Simulation summary

Calculations on Zr3SnO7 (space group Pmmn) with DD-r2SCANH with spin-orbit coupling yield a theoretical band gap E_g of 2.87 eV.
With HSE06, we obtain for Si6Se (space group Cmcm) a theoretical band gap E_g of 0.63 eV.
With HSE06, we obtain for Ca3GeO4(O2) (space group Cmc2_1) a theoretical band gap E_g of 4.39 eV.
Calculations on La2TbAu2As4 (space group C2/m) with r2SCAN (remark: 4f levels left out) yield a theoretical band gap E_g of 0.00 eV.
Calculations on In2WO6 (space group P321) with r2SCANh yield a theoretical band gap E_g of 4.06 eV.
Calculations on Lu17Al15O48 (space group P-1) with HSEsol yield a theoretical band gap E_g of 7.33 eV.
Calculations on GdHf3Ti8O23F (space group P1) with r2SCANh yield a theoretical band gap E_g of 4.61 eV.
With r2SCAN, we obtain for Pd4Cu3Al9 (space group P-3m1) a theoretical band gap E_g of 0.00 eV.
With HSE06, we obtain for Bi2SF4 (space group R-3m) a theoretical band gap E_g of 3.27 eV.
With HSE06+D3, we obtain for ScAlTeS2 (space group C2/m) a theoretical band gap E_g of 2.26 eV.
Calculations on Li4CdGe2TeSe6 (space group C2) with r2SCAN yield a theoretical band gap E_g of 2.10 eV.
With r2SCAN, we obtain for Zr2N (space group I41/amd) a theoretical band gap E_g of 0.00 eV.
With DD-RSH-CAM with spin-orbit coupling, we obtain for K2PtTe2 (space group Immm) a theoretical band gap E_g of 1.77 eV.
Calculations on CsLa2Ir2Si8 (space group Cmmm) with r2SCAN yield a theoretical band gap E_g of 0.00 eV.
With HSE06, we obtain for Ca3Sc4O9 (space group C2/m) a theoretical band gap E_g of 4.57 eV.
Calculations on Hf4TaIr2Cu3Al2Sn3 (space group C2) with r2SCAN yield a theoretical band gap E_g of 0.42 eV.
Calculations on CaNdTl2 (space group P4/mmm) with BEEF-vdW (remark: 4f levels left out) yield a theoretical band gap E_g of 0.00 eV.
In the lab, MgTe (phase not stated) shows a band gap of 3.5 eV (approximate). Calculations on B1 MgTe (spin-restricted) with r2SCAN+rVV10 yield a theoretical band gap E_g of 0.98 eV.
Calculations on Zn8Ge3SiO16 (space group P2) with HSE06 yield a theoretical band gap E_g of 3.83 eV.
With HSE06, we obtain for KCa2Mo2O8(OH)·H2O (space group Cm) a theoretical band gap E_g of 5.99 eV.
Calculations on CuMg31Ti7TaN32 (space group P1) with r2SCANh yield a theoretical band gap E_g of 1.62 eV.
With r2SCAN+rVV10, we obtain for RbTaMoSe4 (space group Pmm2) a theoretical band gap E_g of 1.12 eV.
With evGW0, we obtain for SnCl4 (space group P2_1/c) a theoretical band gap E_g of 6.72 eV.
Calculations on Na4CaPbIn2SeS7 (space group Pm) with HSE06 yield a theoretical band gap E_g of 0.57 eV.